Simulation summary

- Cu₂Eu₂In [Immm, No. 71]: HSE12s density of states within about 0.2 eV of the Fermi level 0.450 states/eV per atom, spin polarisation near the Fermi level -11.44 %, largest spin moment on one atom 7.042 μB
- PdScSn [F4̄3m, No. 216]: rev-vdW-DF2 density of states within about 0.2 eV of the Fermi level 0.964 states/eV per atom, mean Fermi velocity 3.277 10⁵ m/s, shear modulus (Hill average) 32.21 GPa, Young's modulus (Hill average) 87.20 GPa, elastic constant C11 146.6 GPa, elastic constant C12 75.56 GPa
- EuGe2-type CaSi2 [P-3m1]: TPSS density of states within about 0.2 eV of the Fermi level 0.177 states/eV per atom, mean Fermi velocity 6.537 10⁵ m/s
- B₆NbV₂ [P6/mmm, No. 191]: WC density of states within about 0.2 eV of the Fermi level 0.422 states/eV per atom
- CaNi3ZnAl [P2/m], -1.5% uniaxial strain along [100]: HSE06 hybrid DFT density of states within about 0.2 eV of the Fermi level 0.382 states/eV per atom
- CoInMn₂ [F4̄3m, No. 216], (111) in-plane biaxial strain of -1.5%: DFT-LDA (remark: not the ground state) density of states within about 0.2 eV of the Fermi level 0.949 states/eV per atom, mean Fermi velocity 2.495 10⁵ m/s, spin polarisation near the Fermi level -41.21 %, largest spin moment on one atom 3.223 μB
- In₂NiPdTi₂Zn₂ [P4̄m2, No. 115], in the Zr₂PdNiZn₂In₂ lattice: vdW-DF-cx density of states within about 0.2 eV of the Fermi level 0.570 states/eV per atom
- CaCoCuLa [Amm2, No. 38]: DFT (PBEsol) density of states within about 0.2 eV of the Fermi level 0.748 states/eV per atom, shear modulus (Hill average) 21.54 GPa, Young's modulus (Hill average) 56.64 GPa, Poisson's ratio (Hill average) 0.315, longitudinal speed of sound in a polycrystal 3.713 km/s, transverse speed of sound in a polycrystal 1.930 km/s
- Mg₂Pd₂Sc [C2/m, No. 12], under uniaxial strain of +0.8% in the [001] direction: r2SCAN meta-GGA density of states within about 0.2 eV of the Fermi level 0.466 states/eV per atom, energy relative to the unstrained cell 0.095 meV/atom, uniaxial stress, positive in tension -0.157 GPa
- CdZr₄ [I4/mmm, No. 139]: DFT-LDA density of states within about 0.2 eV of the Fermi level 0.989 states/eV per atom
- AgHfPdRh [Pmmm, No. 47]: HSE12 density of states within about 0.2 eV of the Fermi level 0.119 states/eV per atom
- RuTi₂ [P3̄m1, No. 164]: r2SCAN meta-GGA density of states within about 0.2 eV of the Fermi level 0.612 states/eV per atom, spin polarisation near the Fermi level 6.84 %, largest spin moment on one atom 1.288 μB, Drude plasma energy (mean over directions) 4.054 eV, Drude plasma energy (in the basal plane) 4.118 eV, Drude plasma energy (along c) 3.923 eV
- Nb2CSi [Imm2]: r2SCAN meta-GGA (remark: doubtful: the cells may differ in a second way, such as a distortion that only some of them made, so their differences needn't come from the stated change) density of states within about 0.2 eV of the Fermi level 0.272 states/eV per atom, mean Fermi velocity 2.751 10⁵ m/s, Drude plasma energy (mean over directions) 1.894 eV, resistivity times mean free path, ρλ (mean over directions) 45.68 10⁻¹⁶ Ω m²
- AgSnZn [F4̄3m, No. 216]: TPSS density of states within about 0.2 eV of the Fermi level 0.346 states/eV per atom, mean Fermi velocity 11.60 10⁵ m/s
- RuTaVW [P4mm, No. 99], -4.5% axial strain along [110] at fixed cross-section: MS0 density of states within about 0.2 eV of the Fermi level 0.395 states/eV per atom, mean Fermi velocity 4.041 10⁵ m/s, energy relative to the unstrained cell 44.89 meV/atom, uniaxial stress, positive in tension -21.86 GPa
- P₃Y₂Zr [I4/mmm, No. 139], +1% biaxial (001) strain at constant perpendicular cell length: r2SCAN meta-GGA density of states within about 0.2 eV of the Fermi level 0.259 states/eV per atom, energy relative to the unstrained cell 3.637 meV/atom, mean in-plane stress, positive in tension 2.668 GPa